Calculated properties

## clean (0001) surface of hexagonal La2O3, S atom (in C2H5S; bonded to C, and to 3 La of the surface) of reacted EtSH (split into C2H5S (on La) and H (on O)), at a coverage of 0.83/nm²
r²SCAN ΔSCF on r²SCAN+rVV10 geometries results
remark: not checked against measurements; other products may be lower; a little less sure, as it converged slowly
core-level S 2p3/2 binding-energy shift (relative to S bonded to H and C in gaseous EtSH): -3.43 eV
final-state (screening) part of the S 2p3/2 shift (relative to S bonded to H and C in gaseous EtSH): -2.21 eV

## Ir (Fm-3m, cubic), suspended (110)-oriented film, 3.95 nm in thickness,, 29 atomic layers thick, [1-10] transport direction, T = 300 K
RPBE on rescaled r²SCAN geometries results
remark: not checked against measurements; a lower magnetic state may have been missed
ballistic conductance per width: 80.3 G₀/nm
ballistic conductance per cross-sectional area: 1.56 ×10¹⁵ S/m²
ratio to the bulk's ballistic conductance per area: 0.783
ratio to the bulk's conductivity (at the same constant relaxation time): 0.639

## (2×1) reconstruction of clean Si(001), band of the bend of SiH bonded to Ge and two Si (2 modes per cell) at the reacting site after the step SiH3Cl(g) → SiH2Cl* + H* (at the two atoms of one dimer (bare Si and bare Ge)), cell covering 2.4 square nanometres
rev-vdW-DF2 results
remark: the product may have lower forms
harmonic wavenumber (intensity-weighted mean): 579 cm-1

## clean rutile TiO2 (110) surface, ordered monolayer of the phosphonic acid C2H7O3P (R-PO(OH)2 → RPO3H* + H*, R = ethyl, H* on a surface anion), surface density 5.23 molecules per nm², 2 in each cell
optB88-vdW on rev-vdW-DF2 geometries results
remark: this kind of calculation missed its lab check; sensitive to the slab's thickness; such changes were mostly too negative; not every molecule is bonded to the surface; a proton has passed between the heads, so the equation gives their average form
change in work function on coating (the step in the vacuum level, with no band bending): -0.91 eV

## Si0.5Ge0.5(100)-(2×1), with one H on each dimer atom, etch step (*Ge)(*Si)(*SiH)Ge(OH) + H2O(g) → (*Ge)(*Si)Ge(OH)2 + *SiH2 (H2O breaking the Ge-Si dimer bond), at the Ge that starts bonded to O at 1.81, Si at 2.40, Si at 2.48 and Ge at 2.45 Å, whose 2.48 Å bond breaks, 1.22 nm² cell
RPBE//r²SCAN+rVV10 results
remark: r2SCAN+rVV10 missed its lab check on barriers; one random arrangement of the alloy
activation barrier (from the adsorbed state): 1.39 eV
transition-state energy (relative to the separated reactants): 1.36 eV
reverse barrier: 1.13 eV

## α-cristobalite SiO2(101) with 4.9 single silanols per nm², band of the bend of OH bonded to Si (mixed with the Si-O stretch of OH bonded to Si; motion of the slab's own bonds; 2 modes per cell) at the reacting site before the step O-HfBr3* + H → O-HfBr2* + HBr (earlier: HfBr4 binds at O-H and loses Br as HBr), 1.6 nm² cell
GGA-PBEsol results
remark: not checked against measurements; less sure, as it couples to atoms that were held; rough, from few k-points
infrared intensity (per cell, summed over both in-plane directions): 630 km/mol

## aminated monoclinic HfO2(001), with 3.8 bridging NH2 and 3.8 bridging OH per nm², after adding 3.8 HF per nm², one impact of a neutral 50 eV Ar atom, incidence along the surface normal, impact parameter 0.12 Å with respect to F at height 0.3 Å and 1.94 Å with respect to Hf at depth 0.8 Å, surface temperature 0 K, depth counted downward from the top host atom
r²SCAN molecular dynamics results
remark: the total energy wasn't well conserved; one trajectory, not a mean
kinetic energy of the slab (at 30 fs): 24.96 eV
kinetic energy of the slab (at 61.1 fs): 21.64 eV
kinetic energy of the slab (at 97.1 fs): 14.96 eV
kinetic energy of the slab (at 110.6 fs): 17.61 eV
kinetic energy of the slab (at 124.1 fs): 17.03 eV
kinetic energy of the slab (at 151.1 fs): 19.32 eV

## amorphous gallium zinc oxide with an atomic Ga:Zn ratio of 2:1, O atom (of a hydroxyl; neighbours Ga at 1.84 Å (which has 4 O), Ga at 1.93 Å (5 O); H at 1.008 Å; 1.01 Å from the defect) at interstitial H (charge +1; as a hydroxyl; nearest metals Ga at 2.3 Å, Ga at 2.5 Å, Ga at 2.5 Å, Ga at 2.7 Å and Zn at 2.8 Å)
r²SCAN results
remark: such values missed their lab check; a learned potential made the glass; includes a lasting rearrangement of the glass
quadrupole coupling C_Q of ¹⁷O: 6.38 MHz
field-gradient asymmetry η: 0.39

## amorphous W60Si15N25, melt-quenched, atoms at rest
LDA + Kubo-Greenwood on PBEsol geometries results
remark: the same calculation in r2SCAN missed its lab check on glasses; quenched so fast that a real film may be bonded otherwise; a learned potential made the glass
residual resistivity: 181 μΩ cm

## bare C54-TiSi2(001), Ti atom (bonded to 4 O, and to 2 Si of the surface) of intact adsorbed Ti(OiPr)4, coverage 0.64 per nm²
RPBE ΔSCF on r²SCAN+rVV10 geometries results
remark: not checked against measurements; the thin slab distorts; the surface is metastable, as it has a lower form; less sure for a transition metal in a compound
core-level Ti 2p3/2 binding-energy shift (relative to Ti bonded to 4 O in gaseous Ti(OiPr)4, after adding the adsorbate-free surface's work function): -3.10 eV

## diffusion of subsurface N toward the Co/Si-terminated CoSi(100) surface, absorbed N (up to 2.15 Å deep) to adsorbed, each in its lowest-energy site, 1.3 atoms/nm²
RPBE on rescaled rev-vdW-DF2 geometries results
remark: not checked against measurements
overall barrier (without zero-point energy): 0.51 eV

## GaEt3 adsorbed on fluorinated β-Ga2O3(010), with 2.9 terminal F and 8.7 bridging F per nm², coverage 0.73 per nm², reacted: split into GaC4H10 (on F) and C2H5 (on Ga), 1 Ga-C bond opened
HSE06-D3//r²SCAN+rVV10 results
remark: not checked against measurements; the surface is metastable, as it has a lower form; other products may be lower
reactive adsorption energy from the gas (negative if exothermic): -3.02 eV

## molybdenite (MoS2) (P6_3/mmc, hexagonal), C_{S}–Ti_{Mo} pair, 2H polytype, at the measured lattice, charge 0, Cs symmetry, local vibrational mode: the 2nd highest of 3
GGA-PBEsol results
harmonic wavenumber: 590 cm-1

## cubic SrTiO3, point defect Pb_{Ti}, μi = μi(pure element) for every species
r²SCAN with HSE06 band edges results
remark: not checked against measurements
formation energy with Fermi level in mid gap: 8.52 eV
most stable charge with Fermi level in mid gap: 0.00 e

## ZrAl3 (I4/mmm, tetragonal), D0₂₃ structure, uniaxial tension along [110], all other stresses relaxed
r²SCAN results
transverse strain (perpendicular to the load and to [001], at 1% tensile strain): -0.1 %
transverse strain (perpendicular to the load and to [001], at 2.5% tensile strain): -0.3 %
transverse strain (perpendicular to the load and to [001], at 5% tensile strain): -0.5 %
transverse strain (perpendicular to the load and to [001], at 7.5% tensile strain): -0.7 %
transverse strain (perpendicular to the load and to [001], at 10% tensile strain): -0.9 %
transverse strain (perpendicular to the load and to [001], at 12.5% tensile strain): -1.2 %

## rhombohedral BaTiO3, point defect Pt_{i}
r²SCAN with HSE06 band edges results
remark: a lower state may be missing
zero phonon line (electron capture at charge +3): 2.93 eV
relaxation energy (electron capture at charge +3): 0.76 eV
mean phonon energy (electron capture at charge +3): 70 meV
lower bound on the Huang Rhys factor (electron capture at charge +3): 10.7
classical barrier to nonradiative capture (electron capture at charge +3): 1.56 eV
emission width at 300 K (electron capture at charge +3): 0.58 eV

## amorphous phase of In-Ga-Zn-O with 2:1:2 cation stoichiometry, metal atom (of those within 4 Å) whose 1s level changes most at interstitial H (charge +1)
HSE06 ΔSCF on r²SCAN geometries results
remark: not checked against measurements; a learned potential made the glass; some sites aren't minima in HSE06; some sites include a lasting rearrangement of the glass
scatter (1σ) of the core-level Zn 2p binding-energy shift (over 14 sites where that is Zn): 0.37 eV

## a-InGaZnO4 with 6.9 surface OH sites per nm², band of the Si-O stretch of O bonded to Ga and Si (one mode per cell) at the reacting site before the step O-SiH2(NEt2)* + H2O → O-SiH2(OH)* + HNEt2 (earlier: SiH2(NEt2)2 binds at O-H and loses NEt2 as HNEt2), cell covering 1.2 square nanometres
GGA-PBEsol results
remark: not checked against measurements; one small patch, and a learned potential made the glass
infrared intensity (per cell, field normal to the surface): 14 km/mol

## wurtzite AlN (P6_3mc, hexagonal), Be_{Al}–Ge_{Al} pair, lowest-energy configuration for each charge state
HSE results
remark: not checked against measurements
lowest principal value of the elastic dipole (positive if it expands the crystal) (charge 0): -5.9 eV
middle principal value of the elastic dipole (positive if it expands the crystal) (charge 0): -5.5 eV
highest principal value of the elastic dipole (positive if it expands the crystal) (charge 0): -4.7 eV

## bulk solid phase of Cu2O (Pn-3m), etch reaction 1/2 Cu2O(s) + HCl(g) + TMEDA(g) → CuCl(TMEDA)(g) + 0.5 H2O(g) (TMEDA = tetramethylethylenediamine)
r²SCAN+rVV10 results
overall reaction energy per atom removed: -0.43 eV

## Ag (Fm-3m, cubic), [111] tensile deformation with full transverse and shear relaxation
r²SCAN results
transverse strain (perpendicular to the load and to [1-10], at 1% tensile strain): -0.3 %
transverse strain (perpendicular to the load and to [1-10], at 2.5% tensile strain): -0.7 %
transverse strain (perpendicular to the load and to [1-10], at 5% tensile strain): -1.3 %
transverse strain (perpendicular to the load and to [1-10], at 7.5% tensile strain): -1.7 %

## dissociation of adsorbed H2O2 to adsorbed OOH and H on Rh(111) with 1.9 preadsorbed acetylacetonate ligands per nm², 1.57 nm² cell, acac: acetylacetonate
r²SCAN+rVV10//rev-vdW-DF2 results
remark: the same calculation in rev-vdW-DF2 missed its lab check on clean surfaces' barriers; any barrier to entering the layer is left out; only an estimate, as no saddle converged; the slab's lower magnetic state isn't used; a reactant or product has no intact minimum; further bonds break past the saddle
energy of the transition state relative to the gas-phase reactant: -0.43 eV

## 4H-SiC (P6_3mc, hexagonal), point defect H_{C}, 4H, C k site, -1 charge state, off-center H, free-carrier scattering neglected, defect concentration 1×10²⁰ cm⁻³, directionally averaged
r²SCAN + T-matrix and Boltzmann transport results
remark: this method missed its lab check on dopants that give free carriers; rough, as a distortion around the defect is nearly unstable
lattice thermal conductivity at 300 K (with only the defect's mass change): 410 W/(m K)

## the reaction SiH3N(CH3)2* → N(CH3)2* + SiH3* on Si-terminated NiSi2(111) precovered with 8.7 Cl per nm², 1.15 nm² cell
harmonic transition-state theory on RPBE//rev-vdW-DF2 results
remark: the surface itself rearranges; may be too fast, as any rise to the separated fragments isn't counted; the reactant is unbound in this method, so this means little
log10 of the forward rate constant in s⁻¹ (200 °C): -39.6
log10 of the forward rate constant in s⁻¹ (300 °C): -31.0
log10 of the forward rate constant in s⁻¹ (400 °C): -25.0